Calculated properties

ordered Sn₀.₅Ge₀.₂₅Si₀.₂₅ (space group C2), -1.2% strain applied along the [100] axis by PET-OMat-S (machine-learned potential) => strain-induced change in total energy 1.072 meV atom⁻¹, uniaxial stress (+ tensile, − compressive) -1.012 GPa
GeC (space group P6̄m2), (0001) plane strained biaxially by -1% by PBEsol => strain-induced change in total energy 3.872 meV atom⁻¹, direction-averaged in-plane stress σ_ip (positive for tension) -4.989 GPa
BN (space group F-43m), +2.4% biaxial strain in the (110) plane, other dimensions held by PET-MAD-S 1.6 (machine-learned potential) => strain-induced change in total energy 20.23 meV atom⁻¹, direction-averaged in-plane stress σ_ip (positive for tension) 21.74 GPa
wurtzite ZnS, +4.5% shear deformation between [0001] and [112̄0] by r²SCAN => strain-induced change in total energy 3.652 meV atom⁻¹, σ_shear 1.349 GPa
InSiS3 (space group P-31m), +1% biaxial strain in the (0001) plane by LDA => strain-induced change in total energy 2.028 meV atom⁻¹, direction-averaged in-plane stress σ_ip (positive for tension) 1.542 GPa
Zn₃SSe₂ (space group I4̄m2), (001) plane strained biaxially by +0.8% by PBEsol+D3 => strain-induced change in total energy 0.540 meV atom⁻¹, direction-averaged in-plane stress σ_ip (positive for tension) 0.653 GPa
Al₂BAs₃ (space group I4̄m2), (001) plane strained biaxially by +1.5% by PBEsol => strain-induced change in total energy 3.774 meV atom⁻¹, direction-averaged in-plane stress σ_ip (positive for tension) 2.019 GPa
AlN (space group Fm3̄m), +2.4% shear deformation between [110] and [001] by PBEsol => strain-induced change in total energy 4.655 meV atom⁻¹, σ_shear 7.519 GPa
wurtzite-stannite Cu₂CdSiSe₄, uniaxial ε_[010] = +3%, ε_⊥ = 0 by r²SCAN => strain-induced change in total energy 5.901 meV atom⁻¹, uniaxial stress (+ tensile, − compressive) 2.747 GPa
Ba₂CuO₂F (space group R3̄m), (0001) plane strained biaxially by -1% by SevenNet-l3i5 (machine-learned potential) => strain-induced change in total energy 0.882 meV atom⁻¹, direction-averaged in-plane stress σ_ip (positive for tension) -0.635 GPa
chalcopyrite MgSiP₂, +3% strain applied along the [100] axis by MS-PBEl => strain-induced change in total energy 4.832 meV atom⁻¹, uniaxial stress (+ tensile, − compressive) 2.523 GPa
Cs3Rb2CuSb2 (space group R-3m), +3% shear strain between [0001] and [11-20] by rev-vdW-DF2 => strain-induced change in total energy 0.520 meV atom⁻¹, σ_shear 0.130 GPa
Al₂TeSe₄ (space group I4/m), -3% strain applied along the [110] axis by PET-OMAD-S (machine-learned potential) => strain-induced change in total energy 2.908 meV atom⁻¹, uniaxial stress (+ tensile, − compressive) -1.286 GPa
w-InN, -2.4% strain applied along the [112̄0] axis by PBE0 => strain-induced change in total energy 5.175 meV atom⁻¹, uniaxial stress (+ tensile, − compressive) -4.359 GPa
Bi2O2Se (space group I4/mmm), +1.5% biaxial strain in the (110) plane by r²SCAN => strain-induced change in total energy 3.935 meV atom⁻¹, direction-averaged in-plane stress σ_ip (positive for tension) 2.394 GPa
InSbSSe₂ (space group P3m1), +4.5% shear deformation between [112̄0] and [11̄00] by rVV10 => strain-induced change in total energy 2.179 meV atom⁻¹, σ_shear 0.539 GPa
RbGeSbBr₆ (space group P312), +2% strain applied along the [0001] axis by r²SCAN => strain-induced change in total energy 0.268 meV atom⁻¹, uniaxial stress (+ tensile, − compressive) 0.113 GPa
Hf₂TiS₅Se (space group Cm), +4.5% strain applied along the [100] axis by r²SCAN+D3(BJ) => strain-induced change in total energy 3.280 meV atom⁻¹, uniaxial stress (+ tensile, − compressive) 0.947 GPa
Sr4HfPbO8 (space group P2/m), +6.75% shear strain between [001] and [010] by r²SCAN => strain-induced change in total energy 13.85 meV atom⁻¹, σ_shear 4.307 GPa
Pb₆CdSe₇ (space group I4/mmm), (110) plane strained biaxially by +1% by r²SCAN => strain-induced change in total energy 2.159 meV atom⁻¹, direction-averaged in-plane stress σ_ip (positive for tension) 1.157 GPa
W (space group Pm-3n), +0.5% uniaxial strain along [110] by GFN1-xTB (tight binding) => strain-induced change in total energy 0.159 meV atom⁻¹, uniaxial stress (+ tensile, − compressive) 0.571 GPa
Hf2S (space group P63/mmc), -0.75% biaxial strain in the (0001) plane by MACE-MPA-0 (machine-learned potential) => strain-induced change in total energy 2.313 meV atom⁻¹, direction-averaged in-plane stress σ_ip (positive for tension) -2.558 GPa
GaAl2PAs2 (space group I-4m2), -1% uniaxial strain along [001] by PET-MAD-S 1.6 (machine-learned potential) => strain-induced change in total energy 0.515 meV atom⁻¹, uniaxial stress (+ tensile, − compressive) -0.738 GPa
Hg2STe (space group P-4m2), +3% biaxial strain in the (001) plane by PBEsol+D3(BJ) => strain-induced change in total energy 5.524 meV atom⁻¹, direction-averaged in-plane stress σ_ip (positive for tension) 1.027 GPa
chalcostibite CuSbS₂, biaxially strained by -2.4% in the (001) plane, cell otherwise fixed by WC => strain-induced change in total energy 11.23 meV atom⁻¹, direction-averaged in-plane stress σ_ip (positive for tension) -3.887 GPa
MgTa₂O₆ (space group P4₂/mnm), (001) plane strained biaxially by +3% by PBEsol => strain-induced change in total energy 20.65 meV atom⁻¹, direction-averaged in-plane stress σ_ip (positive for tension) 9.298 GPa
RbCdCl3 (space group P63/mmc), -1.5% biaxial strain in the (10-10) plane by PBEsol => strain-induced change in total energy 1.424 meV atom⁻¹, direction-averaged in-plane stress σ_ip (positive for tension) -0.554 GPa
15R-SiC (space group R3m), +1.6% biaxial strain in the (11-20) plane by MACE-MPA-0 (machine-learned potential) => strain-induced change in total energy 8.544 meV atom⁻¹, direction-averaged in-plane stress σ_ip (positive for tension) 7.947 GPa
ZnBiI (space group Cmcm), uniaxial ε_[001] = +1.6%, ε_⊥ = 0 by r²SCAN+D3(BJ) => strain-induced change in total energy 1.429 meV atom⁻¹, uniaxial stress (+ tensile, − compressive) 0.786 GPa
NbRu2Al (space group Fm-3m), +1.6% uniaxial strain along [001] by HSE06 => strain-induced change in total energy 4.384 meV atom⁻¹, uniaxial stress (+ tensile, − compressive) 6.061 GPa
zinc-blende GaN (space group F4̄3m), +3.6% shear deformation between [110] and [001] by LDA => strain-induced change in total energy 7.173 meV atom⁻¹, σ_shear 5.780 GPa
4H-Ge (space group P63/mmc), -2.4% uniaxial strain along [11-20], other dimensions held by SG4 => strain-induced change in total energy 6.172 meV atom⁻¹, uniaxial stress (+ tensile, − compressive) -3.580 GPa